Within r²SCAN, tetragonal Al2ZnS4 [P-42m] is found to have a static relative permittivity of 7.7.
Within r2SCAN+D3(BJ)-ATM, cubic TiAg3KSe4 [P-43m] is found to have a static relative permittivity of 6.3.
Within GGA-PBEsol, alpha-V2O5 [Pmmn] (+3% biaxial strain in the (100) plane, other dimensions held) is found to have a static relative permittivity of 17.8. Experiment gives unstrained V2O5 (Pmmn) a static permittivity of 14.
Within LDA, rutile (TiO2) is found to have a static relative permittivity of 193.3. Experimentally, TiO2 (P42/mnm) has a static permittivity of 90 (rutile, microwave substrate).